Q: What does r2SCAN+D3(BJ) give for 2H-S₂W (+3% strain along [112̄0], no Poisson relaxation)?
A: The mean nearest-neighbour distance is 2.402 Å, the shortest S nearest-neighbour distance is 2.402 Å and the longest S–neighbour distance in the first coordination sphere is 2.423 Å.

Task: estimate the HSE06 result for Cu₂MgSe₂SiTe₂ in Fmm2, #42.
Answer: calculated energy band gap 1.51 eV

Task: estimate the HSE06+D3(BJ) result for Bi₄Cl₃IS₄ in P3m1, #156.
Answer: formation energy per atom -0.71 eV per atom

Task: estimate the PBEsol result for the hafnium titanium oxide Hf₃TiO₈ in C2/m, #12 ((001) plane strained biaxially by -2.4%, remaining dimensions unchanged).
Answer: εs 44.0